DFT results

Task: estimate the WC result for a sheet of Bi2Te2Se (+2% biaxial strain in its plane) (remark: doubtful).
Answer: ionisation energy 6.26 eV

Q: What does r²SCAN give for a sheet of Bi3SbS6 (remark: doubtful)?
A: The ionisation energy is 6.34 eV.

Q: What does PBE+D3(BJ) give for a sheet of GaTe (+3% uniaxial strain in its plane, at right angles to a shortest lattice vector)?
A: The ionisation energy is 5.27 eV.

Task: estimate the r²SCAN result for a sheet of AuI (remark: doubtful: it relaxed to a cell whose proportions differ from the given one's by over 8%).
Answer: ionisation energy 5.16 eV

Q: What does GGA-PBE give for a sheet of Zr4SSe7 (+1.5% biaxial strain in its plane)?
A: The ionisation energy is 5.80 eV.

Q: What does LDA+U give for a sheet of CrMoO6 (-0.5% biaxial strain in its plane) (remark: doubtful)?
A: The ionisation energy is 8.68 eV.

Task: estimate the GGA-PBEsol result for a sheet of GaS.
Answer: ionisation energy 6.24 eV

Task: estimate the DFT-LDA result for a sheet of CdBr2.
Answer: ionisation energy 7.21 eV